TaWN₂(010) surface (Cmc2₁, #36), thickness t = 8.7 Å / BEEF-vdW / electron work function: 4.7 eV
ordered Sn₀.₅Si₃.₅C (Cm, #8), V_{Si}× (site 7 of 7), pure-element reservoirs, 30-atom supercell / DFT-r2SCAN / E_form: 2.5 eV
Pb₄CdS₃Se₂(112̄0) surface (R3m, #160), thickness t = 8.3 Å / HISS / computed band gap Eg: 2.4 eV
NiSe₂, Ni_{Se}× in a sheet, 36 atoms per supercell / DFT-PBEsol / electron work function: 5.1 eV